Within HSE, an N dangling bond (backed by three Ga) with added OH near the interface of Si3N4 on the polar faces of GaN (1.0 Å deep in GaN, interface 2, N-face (000-1) GaN/Si3N4) (remark: one site in one model; the glass itself may hold the carrier; a lower structure may be missing; a nearby site is lower; a lower state of another sort isn't counted; its depth differs with its charge; this method missed its lab check) is found to have a trap energy E_T − E_V for the +1/0 transition, with respect to the GaN valence band of 0.40 eV.